Simulation summary

ordered Mg0.4Zn0.6Se(100) slab [I-4m2], film thickness 8.1 Å by r²SCAN+D3(BJ)-ATM (remark: doubtful: it includes the strain energy of another functional's geometry) => surface energy 0.55 J/m2
Ti3Mo2Al [P4/mmm], neutral Al-on-Mo antisite, 24-atom cell, from the pure elements by vdW-DF3-opt1 (remark: doubtful: it includes the strain energy of another functional's geometry) => formation energy -0.89 eV
Sc2GeTe(11-20) slab [R3m], film thickness 7.9 Å by GGA-PBEsol => mean distance to the nearest neighbour 2.672 Å, distance between the film's outermost nuclei 6.300 Å, shortest distance between two atoms 2.567 Å
ZrPdGe [Pnma], titanium substituting for zirconium (Ti_Zr), Ti doping level: 12.5% by HSE => calculated gap between filled and empty levels 0.000 eV
ordered PtSe1.2Te0.8 [P3m1], chlorine substituting for selenium (Cl_Se) (site 4 of 6), 1 in every 18 substituted by r²SCAN+D3(BJ) => lattice constant a 3.874 Å, lattice constant c 25.67 Å, mean distance from the doped site to its 3 nearest neighbours 2.653 Å, change in volume per atom 0.274 %
Y6TaNbO14 [C2/m], neutral oxygen monovacancy (V_O) (site 4 of 5), 44-atom supercell, referenced to the pure elements by WC (remark: doubtful: it includes the strain energy of another functional's geometry) => formation energy 6.98 eV
ZrAgAl, (100) film, about 11 Å thick, with Cu for the outermost Ag by GGA-PBEsol => mean distance to the nearest neighbour 2.708 Å, height between the outermost atoms 8.983 Å, distance from a replaced site to the nearest atom of the rest of the film 2.475 Å
Cd2HgTe3 [P3m1] by HISS => calculated widest gap near the Fermi level 1.110 eV, calculated gap between filled and empty levels 1.110 eV